Within r²SCAN+U, with faces that a learned potential relaxed and DFT didn't, GdCuO3 (R-3c) is found to have a 5 nm particle formation energy from slabs optimized with a machine learning potential rather than DFT of -2.100 eV atom⁻¹.
CuIn2PS2 (I-4m2) was studied in r2SCAN, where its theoretical energy band gap equals 0.22 eV.
Within HSE06 with spin-orbit coupling, In4Al5Sb9 (I-4m2) is found to have a minimum direct gap minus fundamental gap from HSE06 with spin-orbit coupling of 0.00 eV and a SOC-induced band gap narrowing (HSE06) of 0.22 eV.
Within rev-vdW-DF2, Hf2CCl2 (R-3m) is found to have an E_f of -1.60 eV atom⁻¹.
Dy2MgSiO6 (P21/c) was studied in r2SCAN, where its E_f equals -3.49 eV atom⁻¹.
Within r2SCAN, Y2ScNi (Pnma) is found to have a mean atomic volume of 24.4 Å3/atom.
Within r²SCAN+rVV10, Tl2ThTe3(100) (Pnma) is found to have a H2O adsorption energy E_ads from the exchange-correlation functional used in this trial of -0.41 eV.
Zr2MoCN (P4/nmm) was studied in r2SCAN, where its G equals 152 GPa and its E-modulus equals 378 GPa.
Within r2SCAN, PdCu2Be3(11-20) (P-3m1) is found to have a work function Φ of 5.02 eV.
Within r2SCAN, Ni2Hf7O12 (I-4m2) is found to have a K0 of 199 GPa.
NaY2Se3 (P6_3/mmc) was studied in r2SCAN, where its magnetic moment per atom equals 0.00 Bohr magnetons per atom.
Within the study of adsorption in HSE06 (starting from r²SCAN+rVV10's structures), PdGaGeIrTe2(100) (P2_1/c) (slab: large) is found to have a HSE06 adsorption energy of CO of -0.58 eV.
Within r²SCAN+rVV10, CoSiTe (P2_1/c) is found to have an E_f of -0.18 eV atom⁻¹.
Within r2SCAN, La3RhC4 (C2/m) is found to have a G of 31 GPa and an E-modulus of 83 GPa.
Ti2Ga2N (P-3m1) was studied in r²SCAN+rVV10, where its E_f equals -1.01 eV atom⁻¹.
ordered Hf0.75Ti0.25C(01-18) (R-3m) (slab: large) was studied in RPBE, where its adsorption energy of atomic hydrogen at the GGA-RPBE level equals -0.55 eV, its adsorption energy of atomic nitrogen at the GGA-RPBE level equals -0.16 eV and its ΔE_H* − ΔE_N* (RPBE) equals -0.39 eV.